Computed values

Task: estimate the SevenNet-l3i5+D3(BJ) (machine-learned potential) result for orthorhombic MgCa<sub>4</sub>Te<sub>4</sub>S (space group Immm, no. 71).
Answer: formation energy -1.60 eV atom⁻¹

Task: estimate the PBEsol result for GaBP2 (space group P-4m2) (+1.2% biaxial strain in the (110) plane).
Answer: total energy per atom referenced to zero strain 2.976 meV atom⁻¹ and half-trace of the in-plane stress tensor (compression negative) 2.573 GPa

Task: estimate the rev-vdW-DF2 result for cubic ZrLu<sub>3</sub> (space group Pm-3m, no. 221).
Answer: density of electronic states g(E) within roughly 0.2 eV on either side of the Fermi level 1.325 states/eV per atom

Task: estimate the PET-OMat-S (machine-learned potential) result for cubic AlMgAu<sub>6</sub> (space group Fm-3m, no. 225) (remark: without LO-TO splitting).
Answer: highest Γ-point phonon frequency 209 cm⁻¹

Q: What does PBEsol give for monoclinic Sn<sub>2</sub>Cd<sub>3</sub>ZnSr<sub>2</sub>Si<sub>2</sub> (space group C2, no. 5)?
A: The atomic volume is 23.8 Å^3/atom.

Q: What does PET-OMat-S (machine-learned potential) give for Hf2GeN (space group P63/mmc)?
A: The B<sub>0</sub> is 164 GPa.

Q: What does r2SCAN give for NaBeN (space group Cmce)?
A: The crystal density is 2.369 g cm⁻³, the nearest-neighbor distance averaged over all atoms is 1.936 Å, the lattice constant a is 8.092 Å, the unit cell dimension b is 5.638 Å, the unit cell dimension c is 5.656 Å and the average Na-site bond length (11 nearest neighbors) is 2.653 Å.

Task: estimate the r2SCAN result for tetragonal PtLaNAs (space group P4/nmm, no. 129).
Answer: crystal density 9.684 g cm⁻³, nearest-neighbor distance averaged over all atoms 2.134 Å, lattice constant a 4.148 Å, unit cell dimension c 8.430 Å and average Pt-site bond length (4 nearest neighbors) 2.483 Å

Task: estimate the PET-OMAD-S (machine-learned potential) result for hexagonal RhIr (space group P-6m2, no. 187) (remark: without LO-TO splitting).
Answer: highest Γ-point phonon frequency 226 cm⁻¹

Task: estimate the r2SCAN result for rhombohedral In<sub>7</sub>N<sub>3</sub>Sb<sub>4</sub> (space group R3, no. 146) (at a pressure of 2 GPa).
Answer: lattice constant a 10.76 Å, unit cell dimension c 10.04 Å, crystal density 6.590 g cm⁻³, nearest-neighbor distance averaged over all atoms 2.396 Å, shortest bond length from Sb to its first coordination sphere 2.751 Å and longest Sb bond length in the first coordination shell 2.842 Å

Q: What does HSE06 give for rhombohedral RhZnF<sub>6</sub> (space group R-3, no. 148)?
A: The net spin moment is 0.12 μ_B/atom.

Q: What does r2SCAN give for orthorhombic SnZrBa<sub>4</sub>O<sub>8</sub> (space group Cmmm, no. 65)?
A: The Γ-point frequency of the computational cell's topmost phonon branch is 751.2 cm⁻¹.